First-principles data

Q: What does r2SCAN+rVV10 give for CsPbYI6 [P312]?
A: The field gradient Vzz (Cs) is -0.37 ×10²¹ V/m², the field gradient's asymmetry (Cs) is 0.00, the quadrupole coupling size (Cs) is 0.031 MHz, the highest NQR line (Cs) is 0.007 MHz, the field gradient Vzz (Pb) is -1.02 ×10²¹ V/m² and the field gradient's asymmetry (Pb) is 0.00.

Task: estimate the r²SCAN result for Ba6Rh2PtAu [R3].
Answer: mean Bader basin volume (Ba) 34.7 Å³, mean Bader basin volume (Rh) 43.8 Å³, mean Bader basin volume (Pt) 43.9 Å³ and mean Bader basin volume (Au) 46.9 Å³

Task: estimate the r2SCAN+rVV10 result for Ca6SiBi2 [P-62m].
Answer: electrons per atom (filled shells, Si 3p) 4.3, band centre from the Fermi level (filled shells, Si 3p) -1.92 eV, electrons per atom (filled shells, Bi 6s) 1.8, band centre from the Fermi level (filled shells, Bi 6s) -11.13 eV, electrons per atom (filled shells, Bi 6p) 4.9 and band centre from the Fermi level (filled shells, Bi 6p) -2.60 eV

Q: What does r²SCAN give for LaAu3Sn2 [Immm]?
A: The mean Bader charge (La) is 1.63 e, the mean Bader charge (Au) is -0.79 e and the mean Bader charge (Sn) is 0.37 e.